1. CaPS3, germanium replacing phosphorus (Ge_{P}) in a sheet, substituted fraction x = 1/6: N12-SX (remark: doubtful: the cell's symmetry or starting geometry may have kept it from a lower structure) CBM depth below vacuum 6.1 eV
2. (110)-oriented Pb6S5Te surface [P2/m, #10], 3.7 Å thin film: DFT (PBEsol) CBM depth below vacuum 3.8 eV